DFT results

With PBE0, we obtain for Cl₃CsPb (space group I4/mcm) a theoretical band gap of 3.59 eV.
Calculations on Al3AsSb2 (space group Cc) with SCAN yield a hole mass (harmonic mean over directions) of 0.213 m_e.
With PBE+D3(BJ), we obtain for HgLiP (space group F4̄3m) ((111) biaxial strain, ε∥ = +3%, ε⊥ = 0) an energy relative to the unstrained cell of 13.96 meV/atom and a mean in-plane stress, positive in tension of 3.708 GPa.
With PET-OMat-S (machine-learned potential), we obtain for Mo₂N₅Ti₂Zr (space group C2/m) (remark: without LO-TO splitting) a top optical phonon of 670 cm-1.
Calculations on InGa6AlN8 (space group Cm) (+3% uniaxial strain along [100], other dimensions held) with LAK yield a hole mass (harmonic mean over directions) of 0.633 m_e.
Calculations on B₂Cr₁₃Y₃ (space group P6/mmm) with PBE yield a net moment of 0.00 μB/atom.
With r2SCAN, we obtain for CdIn₄Se₈Zn (space group C2) (uniaxial [001] strain of +0.5%) a lattice constant a of 8.250 Å, a lattice constant b of 11.65 Å, a lattice constant c of 8.297 Å, a density of 5.284 g/cm³, a mean distance to the nearest neighbour of 2.564 Å and a shortest distance from Se to its first shell of neighbours of 2.489 Å.
Experimentally, NaI (Fm-3m) has a band gap of 5.9 eV. Calculations on NaI (space group Fm-3m) with RPBE yield a theoretical smallest direct gap of 3.784 eV.